Q: What does r2SCAN molecular dynamics give for one impact of a neutral 25 eV Xe atom on single-layer MoS₂ nanosheet (incident along the normal, on a line that passes 1.44 Å from S at the top and 1.89 Å from S at the top, slab at 0 K, depths below the host's highest atom, negative above it) (remark: one trajectory, not a mean)?
A: The total kinetic energy of the slab atoms after 308.3 fs is 5.94 eV.

Task: estimate the r2SCAN molecular dynamics result for one impact of a neutral 14.3 eV Xe atom on clean Pt(111) (incident at 45° from the normal, on a line that passes 0.88 Å from Pt at the top and 1.29 Å from Pt at the top, slab at 0 K, depths below the host's highest atom, negative above it) (remark: one trajectory, not a mean).
Answer: total kinetic energy of the slab atoms after 295.7 fs 2.33 eV

Q: What does r2SCAN molecular dynamics give for one impact of a neutral 25 eV Ar atom on initially bare Si(100), with buckled dimers (p(2×2)), after adding 10.2 Cl per nm² (incident along the normal, aimed at a point 0.1 Å from the middle of the widest gap between the top atoms, on a line that passes 0.29 Å from Cl 1.1 Å below the top and 0.60 Å from Si 3.0 Å below the top, slab at 0 K, depths below the host's highest atom, negative above it) (remark: one trajectory, not a mean)?
A: The total kinetic energy of the slab atoms after 1.2 fs is 0.00 eV, the total kinetic energy of the slab atoms after 7.1 fs is 0.00 eV, the total kinetic energy of the slab atoms after 13.1 fs is 0.02 eV, the total kinetic energy of the slab atoms after 19.4 fs is 0.71 eV, the total kinetic energy of the slab atoms after 24.2 fs is 4.87 eV and the total kinetic energy of the slab atoms after 34.3 fs is 17.77 eV.

Q: What does r2SCAN molecular dynamics give for one impact of a neutral 15 eV He atom on clean W(100) (incident along the normal, on a line that passes 1.29 Å from W at the top and 1.64 Å from W at the top, slab at 0 K, depths below the host's highest atom, negative above it) (remark: one trajectory, not a mean)?
A: The total kinetic energy of the slab atoms after 100.8 fs is 1.13 eV.

Task: estimate the r2SCAN molecular dynamics result for one impact of a neutral 5 eV F atom on adsorbate-free monoclinic HfO₂(1̄11) (incident along the normal, aimed at a point 0.1 Å from the highest Hf atom, on a line that passes 1.69 Å from O at the top and 0.10 Å from Hf 0.9 Å below the top, slab at 0 K, depths below the host's highest atom, negative above it) (remark: the total energy wasn't well conserved; one trajectory, not a mean).
Answer: total kinetic energy of the slab atoms after 49.2 fs 1.96 eV, total kinetic energy of the slab atoms after 60.7 fs 1.53 eV, total kinetic energy of the slab atoms after 74.4 fs 1.12 eV and total kinetic energy of the slab atoms after 115.4 fs 1.40 eV